{"formula": "bare (100) face of TiN", "case": "reaction Ru(EtCp)(dmpd) → Ru(EtCp)* + dmpd* (Ru(EtCp)(dmpd) = (2,4-dimethylpentadienyl)(ethylcyclopentadienyl)ruthenium) at a full inhibitor layer of acetylacetone (enol) (bound by Hacac → C5H7O2* + ½ H2; 3.4 per nm²), less one molecule per cell,, surface cell area 1.78 nm², p = 10 Pa", "xc": "transition-state theory on rev-vdW-DF2//r2SCAN+rVV10", "remark": "not checked against measurements; from a constrained structure, not a true saddle; its electronic state is in doubt; with estimated vibrations", "Arrhenius parameter E_a for the rate constant from the adsorbed state at 250 °C [eV]": 5.32, "log k (base 10, k in s⁻¹) for the surface reaction from the adsorbed state at 250 °C": -37.7}
{"formula": "a-Si3N4 with 4.3 NH2/nm² and 4.3 NH/nm²", "case": "reaction N-H* + HfCl4 → N-HfCl3* + HCl at a full inhibitor layer of benzoic acid (bound by PhCOOH + NH2* → C7H5O2* + NH3; 4.3 per nm²), less one molecule per cell,, surface cell area 1.16 nm², p = 10 Pa", "xc": "transition-state theory on rev-vdW-DF2//r2SCAN+rVV10", "remark": "not checked against measurements; its edge-sharing tetrahedra may be unusually reactive; one patch of a glass that a learned potential made; the slab has a lower form; with estimated vibrations", "Arrhenius parameter E_a for the rate constant from the adsorbed state at 250 °C [eV]": 1.64, "log k (base 10, k in s⁻¹) for the surface reaction from the adsorbed state at 250 °C": -5.0, "log10 of the reverse rate constant in s⁻¹ at 250 °C": 11.0, "log10 of the reactive sticking coefficient at 250 °C": -17.7}
{"formula": "amorphous SiO2 with 4.1 OH per 100 Å² of surface", "case": "reaction [CHO2]* + MoCl5 → Cl* + [CHO2]MoCl4 at a full inhibitor layer of HCOOH (bound by HCOOH + OH* → CHO2* + H2O; 4.1 per nm²), less one molecule per cell,, surface cell area 1.45 nm², p = 10 Pa", "xc": "transition-state theory on r2SCAN+rVV10", "remark": "not checked against measurements; a higher saddle may lie on the way; an unconfirmed saddle; one patch of a glass that a learned potential made; the slab has a lower form; with estimated vibrations", "Arrhenius parameter E_a for the rate constant from the adsorbed state at 400 °C [eV]": 1.29, "log10(A / s⁻¹) for the reaction from the adsorbed state at 400 °C": 12.6, "log k (base 10, k in s⁻¹) for the surface reaction from the adsorbed state at 400 °C": 2.9, "log10 of the reverse rate constant in s⁻¹ at 400 °C": 7.7, "log10 of the reactive sticking coefficient at 400 °C": -7.8}
{"formula": "bare tungsten(110)", "case": "reaction Mo(PhEt)2 → C16H19Mo* + H* (by C-H scission; Mo(PhEt)2 = bis(ethylbenzene)molybdenum) at a full inhibitor layer of 3-hexyne (bound by hexyne → C6H9* + ½ H2; 3.4 per nm²), surface cell area 1.48 nm², p = 10 Pa", "xc": "transition-state theory on r2SCAN+rVV10", "remark": "not checked against measurements; with estimated vibrations", "Arrhenius parameter E_a for the rate constant from the adsorbed state at 250 °C [eV]": 1.64, "log10(A / s⁻¹) for the reaction from the adsorbed state at 250 °C": 11.6, "log k (base 10, k in s⁻¹) for the surface reaction from the adsorbed state at 250 °C": -4.2, "log10 of the reverse rate constant in s⁻¹ at 250 °C": 7.2}